DFT results

Sc5Co4In (space group P4/mmm) | HSE06 (remark: doubtful) | density of states within about 0.2 eV of the Fermi level 0.279 states/eV per atom | spin polarisation near the Fermi level 10.03 %
Nb6FeBi2 (space group P-62m), -4.5% biaxial strain in the (11-20) plane | MACE-MPA-0 (machine-learned potential) | energy relative to the unstrained cell 38.99 meV/atom | mean in-plane stress, positive in tension -5.827 GPa
GeSi4C (space group Imm2) | PBEsol | volume 16.9 Å³/atom
MgIr2Sn2 (space group Pmmn) | WC | density of states within about 0.2 eV of the Fermi level 0.417 states/eV per atom
Cd7ZnS6Se2 (space group P3m1) | SevenNet-0 (machine-learned potential) | shear modulus (Hill average) 12.27 GPa | Young's modulus (Hill average) 34.02 GPa | elastic constant C11 67.78 GPa | elastic constant C12 43.21 GPa | elastic constant C13 36.21 GPa | elastic constant C33 84.21 GPa
β-V2O5 (space group P21/m) | rev-vdW-DF2 (remark: doubtful) | mean electron mass 1.03 m_e
Sb8SeS5Te6 (space group Pm) | PET-OMat-S+D3(BJ) (machine-learned potential) | shear modulus (Hill average) 15.47 GPa | Young's modulus (Hill average) 39.42 GPa | Poisson's ratio (Hill average) 0.274 | longitudinal speed of sound in a polycrystal 2.910 km/s | transverse speed of sound in a polycrystal 1.623 km/s | elastic Debye temperature 177.2 K
Na5CuAs2 (space group R-3m) | HSE12s | computed band gap 0.96 eV
PdNiAu6 (space group I4/mmm) | r2SCAN (remark: doubtful: it includes the strain energy of another functional's geometry) | energy of formation 0.04 eV/atom
InSb (space group P63/mmc), at 1 GPa | WC (remark: doubtful) | mean Fermi velocity 8.811 10⁵ m/s
SnWS2Se2 (space group P-3m1) | rev-vdW-DF2 | density of states within about 0.2 eV of the Fermi level 0.274 states/eV per atom
In2B3N5 (space group I-4m2) | r2SCAN | density 6.064 g/cm³ | mean distance to the nearest neighbour 1.776 Å | lattice constant a 2.853 Å | lattice constant c 22.34 Å | mean distance from the In site to its 4 nearest neighbours 2.090 Å
Hg3ZnS2Te2 (space group P3m1), +2.4% biaxial strain in the (0001) plane | vdW-DF2 | volume 33.8 Å³/atom
Mo10CuNiAl4 (space group I-42m) | SevenNet-0 (machine-learned potential) | volume 15.1 Å³/atom
Mn6C (space group P-31m) | PBEsol | volume 9.8 Å³/atom
MgCd2S2Se (space group I4mm) | HSE06 | computed smallest direct gap 2.403 eV
Pt3S2Se2Te2 (space group P3m1) | vdW-DF | density of states within about 0.2 eV of the Fermi level 0.362 states/eV per atom
SrY4Se5 (space group R-3m), +0.75% shear strain between [0001] and [1-100] | PET-OMAD-S (machine-learned potential) | energy relative to the unstrained cell 0.246 meV/atom | shear stress 0.436 GPa
HfSeHBr (space group R3m) | rev-vdW-DF2 | energy of formation -1.23 eV/atom
Ti3Co5Al4 (space group Pmm2) | PBEsol | net moment 0.07 μB/atom
La2RhIn4Pb2 (space group I4/mmm) | PBEsol | lowest optical phonon at the zone centre (negative if imaginary) 37.40 cm⁻¹
MgFeCl6 (space group R-3), no spin | SOGGA | density of states within about 0.4 eV of the Fermi level 0.877 states/eV per atom
In5P2BiSb2 (space group R3m) | SevenNet-0 (machine-learned potential) | volume 32.9 Å³/atom
RhCoAl2 (space group Fm-3m) | PBEsol | computed band gap 0.00 eV